When La2YTe4 in Imma, orthorhombic is calculated with r2SCAN+rVV10, the shortest Y–Te distance is 3.06 Å and the shortest La–Te distance is 3.18 Å.
We ran r2SCAN+U on Fr3UBr6 in P21/c, monoclinic and found that its mean Fr Bader volume is 46.6 Å^3, its mean U Bader volume is 22.9 Å^3 and its mean Br Bader volume is 46.2 Å^3.
We ran r²SCAN on Zr4Ru5In in P4/mmm, tetragonal and found that its avg. Bader charge (Zr) is 1.58 e, its avg. Bader charge (Ru) is -1.35 e and its avg. Bader charge (In) is 0.45 e.
We ran r2SCAN+U on TlU3O9 in Cmmm, orthorhombic and found that its energy above the hull (EAH) is 36 meV atom⁻¹ and its calculated density is 7.55 g/cm3.
When La6Ge3TeS2 in C2/m, monoclinic is calculated with HSE, the computed band-gap energy is 0.0 eV.
We ran r2SCAN+rVV10 shifted to the HSE06 gap on C4H5CdN3O6 in P21/c and found that its absorption threshold for vertical transitions at α = 1 μm⁻¹ is 5.33 eV, its computed excess of the optical onset over the energy gap is 0.09 eV, its absorption threshold for vertical transitions at α = 10 μm⁻¹ is 5.83 eV, its direct-transition absorption coefficient α(589 nm) is 0.00 per μm and its η_max of an ideal 0.5 μm thick solar cell (direct transitions only) is 0.0 %.
We ran r2SCAN+rVV10 on Ba2In3Bi5 in Ibam, orthorhombic and found that its volume is 35 A^3/atom.
We ran r²SCAN on BaTiSi3O9 in P-6c2 and found that its Pugh's ratio B/G is 1.95, its longitudinal acoustic velocity is 7.44 km/s, its v_t is 4.10 km/s, its average speed of sound is 4.57 km/s, its Debye temperature is 573 K and its minimum lattice contribution to the thermal conductivity is 1.5 W/(m·K).
When Cs2Fe(SO4)2·2H2O in P-1, triclinic is calculated with r2SCAN+U shifted to the HSE06 gap, the index of refraction at 589 nm for light polarized 11° from the c-axis is 1.59, the principal refractive index at 589 nm (51° from b) is 1.60 and the principal refractive index at 589 nm (19° from a) is 1.62.
We ran r²SCAN on EuVO4 in I41/amd and found that its spin splitting between the valence band edges is 0.35 eV and its fully spin-polarised energy range at the bottom of the conduction band is 2.66 eV.
We ran r2SCAN+U on CaMg14CrO16 in Pmmm, orthorhombic and found that its energy above the hull (EAH) is 74 meV atom⁻¹ and its calculated density is 3.68 g/cm3.
When Rb2NbI5Cl in I4mm, tetragonal is calculated with r2SCAN+rVV10, the size of the spin moment per niobium atom with spin-orbit interaction included is 0.61 μB.